DFT results

V₂O₅ in P4/nmm, #129 by G0W0 from r²SCAN, with spin-orbit coupling where it matters, averaged at 300 K, over all directions → mean electron mass by G0W0 1.75 mₑ
Ta₂W₂B in Cmcm, #63, (061) surface by r2SCAN → work function 4.6 eV
Hf₂Nb₇V₂Tc in P4/mmm, #123 by r2SCAN → net magnetic moment 0.0 μB per atom
K₄Na₁₂In₄GeTe₁₂ in I23, #197 by r2SCAN → volume 32 Å³ per atom